First-principles data

crystal, space group, system, theory, remark, result
HfZrO4, Pc, "Si on Hf's site next to interstitial O, polar orthorhombic phase, Hf and Zr in alternate (001) planes, charge -1, spin 1/2, about C1 symmetry, nucleus: Zr with 8 O at 2.10 to 2.39 Å, 2.14 Å from the atom with the most spin", r2SCAN on HSE06 geometries, this charge is never the stable one, net spin within the atom's Voronoi cell -0.013 electrons
gaseous TeCl(OSiMe3), -, name: chloro(trimethylsiloxo)tellurium, CCSD(T)//ωB97X-D3(BJ), not checked against measurements, ionisation energy (vertical) 8.27 eV; ionization energy (adiabatic) 7.98 eV; VEA 0.42 eV; EA_ad 2.13 eV; VDE of the anion 3.48 eV
bare Ag(111), -, "ordered monolayer of the phosphonic acid C6H2F5O3P (R-PO(OH)2 → RPO3H* + ½ H2, R = pentafluorophenyl), 2.78 molecules per nm², 1 per cell", BEEF-vdW on rev-vdW-DF2 geometries, this kind of calculation missed its lab check; such changes were mostly too negative, overlayer-induced change in work function ΔW 0.91 eV
gaseous SbMe2(tBu), -, name: (tert-butyl)dimethylantimony, CCSD(T)//ωB97X-D3(BJ), not checked against measurements, ionisation energy (vertical) 8.07 eV; ionization energy (adiabatic) 7.62 eV
complexation equilibrium [InBr(H2O)5]²⁺ + Br⁻ ⇌ [InBr2(H2O)4]⁺ + H2O in water, -, -, PBE0-D3(BJ)/SMD//B3LYP-D4 with no outer waters, the same calculation in ωB97M-V/SMD missed its lab check; the method's mean absolute error on like measurements is 10.0 log units, log₁₀ K_bind (25 °C) 11.3
c-boron nitride, -, "cobalt atom occupying a boron lattice site, q = -1, 3 unpaired spins", r2SCAN + T-matrix, not checked against measurements; the defect's scattering is probably a little low; a charged defect's resonance can depend on the cell's size; leaves out scattering by the defect's spin or reorientation, "lowest resonance frequency in phonon scattering from the phase shifts, including broad resonances 7.3 THz"
unmodified iridium (111), -, "ordered monolayer of the amine C12H27N (R-NH2 → RNH2*, R = dodecyl), 4.49 molecules/nm², 2 per cell", rev-vdW-DF2, not checked against measurements; a thicker slab probably binds a little more strongly, monolayer formation energy per molecule from the uncoated substrate and the vapor (negative values favorable) -2.01 eV; area-normalized reaction energy with respect to the uncoated substrate and the vapor (negative values favorable) -9.0 eV/nm²
silicon (Si), -, "antimony substitutional next to a carbon substitutional, spin-polarized, total moment 1 μB at charge state 0 and 0 μB at charge state -1", HSE06 hybrid DFT, -, mass-weighted displacement ΔQ between charge states 0 and -1 1.62 amu^½ Å; largest shift in atomic position between the relaxed 0 and -1 charge states 0.31 Å
Nb, Im-3m, "in shear on (112) along [11-1], other stresses relaxed", DFT (PBEsol), the same calculation in r2SCAN missed its lab check; in r2SCAN an instability sets in before the peak, theoretical shear strength at the first true-stress peak 15.1 GPa
reaction Ni(CH2CHCH2)(Cp)* → Ni(CH2CHCH)(Cp)* + H* on Ni/Si-terminated NiSi(111) precovered with 7.8 Ni per nm², -, periodic surface cell of 1.16 square nanometres, RPBE//rev-vdW-DF2, "an adsorbed state may be short-lived; the barrier may be far too high, as the path may not begin at the reactant's lowest pose", activation barrier relative to the adsorbed reactant 0.80 eV
glassy InGaZnO4, -, "Ga atom (bonded to 4 O; 2.34 Å from the defect) at interstitial H (charge +1; as a hydroxyl; nearest metals Ga at 2.3 Å, In at 2.5 Å, Zn at 2.5 Å, In at 2.8 Å and In at 3.4 Å)", r2SCAN meta-GGA, such values missed their lab check; a learned potential made the glass; includes a lasting rearrangement of the glass, ⁷¹Ga C_Q 14.0 MHz; η (EFG) 0.52
rutile titania, -, "cobalt atom occupying a titanium lattice site, charge +1, spin 1, about C1 symmetry, nucleus: O with 3 Ti at 1.93 to 1.99 Å, 2.83 Å from the atom with the most spin, mean of 2 alike", DD-PBE0 on HSE06 geometries, this charge is never the stable one, isotropic ¹⁷O hyperfine constant A_iso -1.36 MHz; anisotropic ¹⁷O hyperfine coupling constant b (A∥ = a + 2b) -1.53 MHz; ¹⁷O NQCC 1.44 MHz; net spin within the atom's Voronoi cell 0.016 electrons
bixbyite indium sesquioxide, -, "zinc atom occupying an indium lattice site next to a zinc atom occupying an indium lattice site, charge -1, spin 1/2, on the In site with 6 O at a mean 2.18 Å and the In site with 6 O at a mean 2.19 Å, about C1 symmetry, nucleus: In with 6 O at 2.13 to 2.25 Å, 2.25 Å from the atom with the most spin", DD-PBE0 on HSE06 geometries, this charge is never the stable one; the isotropic part lacks core polarization, Fermi contact hyperfine parameter a of ¹¹⁵In -90.2 MHz; ¹¹⁵In dipolar hyperfine coupling T (A∥ = A_iso + 2T) -0.82 MHz
MgZnSe2, P-4m2, "Ge on Zn's site, an ordered alloy", r2SCAN+rVV10, -, germanium Bader net charge at a total defect charge of +2 1.10 e; germanium Bader net charge at a total defect charge of +1 0.86 e; germanium Bader net charge at a total defect charge of 0 0.74 e
Sc_Ti defect 5.1 Å beneath the Si/Ti-terminated (210) surface of TiSi, -, "b shortest, a longest axis (b < c < a)", RPBE on rescaled rev-vdW-DF2 geometries, the same calculation in rev-vdW-DF2 missed its lab check on pure metals, E_f(Sc_Ti) with respect to solid Sc and Ti 0.25 eV
unmodified molybdenum (110), -, "ordered monolayer of the phosphonic acid C7H9O3P (R-PO(OH)2 → RPO3H* + ½ H2, R = benzyl), 3.58 molecules/nm², 1 per cell", BEEF-vdW on rev-vdW-DF2 geometries, not checked against measurements, monolayer formation energy per molecule from the uncoated substrate and the vapor (negative values favorable) -2.40 eV; bare-substrate work function 4.79 eV
rock-salt MgO with 2 Zr for Mg and 4 Li for Mg in 16 formula units, -, "lowest arrangement found, stress-free, space group C2/m, pseudocubic axes a ≤ b ≤ c", DFT-LDA, the same calculation in r2SCAN+rVV10 missed its lab check, a-axis soft-mode frequency 249 cm⁻¹; frequency of the b-polarised soft phonon 364 cm⁻¹; soft phonon frequency for polarization along c 364 cm⁻¹; fractional soft-mode contribution to ε_ion along a 0.17; relative contribution of the soft mode to the lattice dielectric constant along b 0.13; proportion of the ionic dielectric response along c arising from the soft phonon 0.13
Ti–N hydrolysis step in wet etching of surface-oxidized titanium nitride by pure water (Ti(OH)3-NHTi(OH)3 cluster), -, "microsolvated by 3 additional waters, hydrolysis in pure water", PBE0-D3(BJ)/SMD//B3LYP-D4, "this method missed its lab check; includes the metal's uptake of water; the metal may hold too few waters; forms with a further bridge, which can be much lower, were left out", activation free energy ΔG‡ for breaking the Ti-N bond at 25 °C (referenced to infinitely separated reactants) 5.6 kJ mol⁻¹; Gibbs free energy change from the separated reactants to the product complex at 25 °C -67.4 kJ mol⁻¹
NiAl, Pm-3m, "I migration by the interstitial mechanism, at rest I takes a site of Al and pushes that atom out, under 1 bar of I2, as if the solution stayed dilute and no compound formed", PBEsol + harmonic transition-state theory on rescaled r2SCAN geometries and vibrations, "not checked against measurements; the lowest interstitial has a host atom off its site, which may take a high barrier to reach; the small cell strains the interstitial, raising its energy; the small cell strains the saddle, raising its energy; one saddle of the network is mostly a move of host atoms, with an assumed prefactor; reaching this path from the most stable site may cost more", log₁₀ of the permeability Φ (atoms m⁻¹ s⁻¹) at 100 °C -110.4; log₁₀ of the permeability Φ (atoms m⁻¹ s⁻¹) at 400 °C -53.3; log₁₀ of the permeability Φ (atoms m⁻¹ s⁻¹) at 800 °C -26.9
free-standing α-PbO2-type (Pbcn) SnO2(001) slab with 3 cation layers, -, "indices based on a 4.7 × 5.7 × 5.2 Å unit cell, bare surfaces", r2SCAN+rVV10, not checked against measurements, "average net cation charge from Bader analysis in cation layer 1 from the surface, mean of both surfaces 2.47 e; average net cation charge from Bader analysis in cation layer 2 from the surface, mean of both surfaces 2.59 e"
Ni6 adsorbed on single-layer 1T-PtSe2, -, most favorable stacked or standing-up configuration, r2SCAN+rVV10, -, minimum intra-cluster Ni-Ni bond length 2.29 Å; distance to the nearest surface Se atom 2.27 Å; Q_Bader of the cluster 1.00 e; total Hirshfeld spin moment of the cluster 3.5 Bohr magnetons; cluster/support interaction energy with the isolated cluster kept at its adsorbed geometry (positive for attraction) 5.95 eV
O interstitial near the o-Hf0.5Zr0.5O2(100)/a-Al2O3 interface, -, "0.6 Å into the orthorhombic Hf0.5Zr0.5O2 from interface 1, bonded to 1 Hf + 1 O + 1 Zr at charge 0, bonded to 2 Al + 1 Hf + 1 Zr at charge -2", HISS, one site in one model; shallow levels aren't counted; the defect moves or rebonds away from this site; its depth differs with its charge, lowest-formation-energy charge state at the VBM of orthorhombic Hf0.5Zr0.5O2 0.00 e; equilibrium defect charge state for E_F at the orthorhombic Hf0.5Zr0.5O2 CBM -2 e
α-cristobalite SiO2(101) surface with 4.9 OCH3 groups per nm², -, "reacted AlCl3 (split into AlCl2 (on O) and CH3Cl (with CH3 from the slab, with no bond to the surface)), adsorption density 0.61 nm⁻²", r2SCAN on r2SCAN+rVV10 geometries, other products may be lower, E_vac(with adsorbate) − E_vac(without adsorbate) 0.63 eV
a single Ti adatom at an A step (with a square microfacet) of Hf(0001), -, -, transition-state theory on r2SCAN+rVV10 with PBEsol's prefactor, this method missed its lab check on barriers; the slab's magnetism may be an artefact, "k_hop,down per path (T = 25 °C) 1.1e-12 s⁻¹; k_hop,down per path (T = 100 °C) 7.8e-08 s⁻¹; k_hop,down per path (T = 250 °C) 0.028 s⁻¹; k_hop,down per path (T = 400 °C) 33 s⁻¹"
shorted capacitor of wurtzite Al0.67Sc0.33N (0001) on Pt(111) and under Ti(0001), -, "8 cation planes thick, ordered alloy with zigzag chains of the rarer cation, fcc Pt and hcp Ti strained to fit the film, single domain, polarized toward the top interface", TASK on r2SCAN+rVV10 geometries, not checked against measurements; an electrode reconstructed; an interface reacted, electric field across the film thickness (negative when opposing the polarisation) -4.5 MV/cm
amorphous indium-gallium oxide (1:1 In:Ga), -, "O atom (neighbours Ga at 1.97 Å (which has 5 O), In at 2.08 Å (5 O), In at 2.14 Å (5 O), In at 2.33 Å (7 O); 3.69 Å from the defect) at interstitial H (charge -1; as H on metal; nearest metals Ga at 1.8 Å, In at 1.9 Å, In at 3.0 Å, In at 3.6 Å and In at 3.7 Å)", LAK ΔSCF on r2SCAN geometries, "not checked against measurements; a learned potential made the glass; usually not the lowest form at this charge; includes a lasting rearrangement of the glass; without the cell's charged background, about 0.2 eV higher per unit of positive charge", O 1s BE shift vs. mean O BE of the defect-free film -0.71 eV
MoI4 on Si-terminated Mo3Si(110) with 8.9 preadsorbed Si atoms per nm², -, periodic surface cell of 1.35 square nanometres, r2SCAN+rVV10//rev-vdW-DF2, the same calculation in rev-vdW-DF2 missed its lab check on clean surfaces; it may split as it lands, change in adsorption energy relative to the clean surface (positive = weaker binding) 1.10 eV
β-Ga2O3 (C2/m) with substitutional Re_Ga at a concentration of 3.2×10²¹ cm⁻³ (8.33% of Ga sites), -, "neutral dopant in a periodic supercell, site coordinated by 6 O, undoped r2SCAN lattice parameters, without SOC", LAK on r2SCAN geometries, "the same calculation in HSE06 missed its lab check; dopant states pin the Fermi level, so the carrier count is an estimate", "optical (conductivity) effective mass of electrons in the a direction (undoped host, RBA, same carrier density) 0.355 m0; b-axis optical mass m*_opt (undoped host, rigid bands, same electron concentration) 0.352 m0; rigid-band electron optical mass normal to the (001) plane of the dopant-free host at the same carrier concentration 0.343 m0"
clean rutile GeO2(110) slab, -, "ordered monolayer of the carboxylic acid C19H38O2 (R-COOH → RCOO* + H*, R = octadecyl, H* on a surface anion), 4.2 molecules/nm², 3 per cell", BEEF-vdW on rev-vdW-DF2 geometries, this kind of calculation missed its lab check; sensitive to the slab's thickness; such changes were mostly too negative, "vacuum level shift ΔE_vac on coating, excluding band bending -1.64 eV"
tetragonal strontium titanium oxide, "I4/mcm, #140", "scandium atom occupying a titanium lattice site next to a sodium atom occupying a strontium lattice site, charge -1, spin 1/2, about C1 symmetry, nucleus: O with 1 Ti at 1.88 Å, 1 Sc at 2.06 Å, 1 Na at 2.70 Å and 2 Sr at 2.70 to 2.87 Å, 2.53 Å from the atom with the most spin", DD-PBE0 on HSE06 geometries, this charge is never the stable one; some of the distortion may be the host's own, isotropic ¹⁷O hyperfine constant A_iso -19.9 MHz; anisotropic ¹⁷O hyperfine coupling constant b (A∥ = a + 2b) -24.9 MHz; ¹⁷O NQCC -2.92 MHz; net spin within the atom's Voronoi cell 0.155 electrons
homogeneous gas reaction in which ScBr3 and SiH2Cl2 swap ligands to yield ScHBr2 and SiHBrCl2, -, -, PW6B95-D3(BJ)//ωB97X-D3(BJ), not checked against measurements, "TS enthalpy at 298 K relative to separated reactants (singlet pathway, step 1 of 2) 32.5 kJ mol⁻¹"
interstitial hydrogen in amorphous indium magnesium oxide (In:Mg = 5:1), -, "145-atom cell, configuration 2, Fermi energy at the conduction band edge, ½H2 reference", r2SCAN meta-GGA, a learned potential made the glass; not checked against measurements, minimum formation energy among the sites for charge +1 -1.63 eV; formation energy at the most stable site in charge state -1 (hydride only at charge -1) 1.00 eV